First-principles data

α-cristobalite SiO2(101) with 4.9 single silanols per nm², etch step (*O)SiF3 + HF(g) + NH3(g) → *OH + NH3(g) + SiF4(g) (HF breaking the last Si-O back bond, with NH3 as the proton's relay; once the site has reacted with 2 HF), 1.63 nm² cell / transition-state theory on RPBE//r2SCAN+rVV10 (remark: r2SCAN+rVV10 missed its lab check on barriers; a higher saddle may lie on the way; a lower path may exist; this method's largest rise lies between other states) / log10 of the rate coefficient in s⁻¹ for crossing the activation barrier from the adsorbed state, 25 °C: -0.7 / log10 of the rate coefficient in s⁻¹ for crossing the activation barrier from the adsorbed state, 250 °C: 5.2 / log10 of the rate coefficient in s⁻¹ for crossing the activation barrier from the adsorbed state, 600 °C: 8.5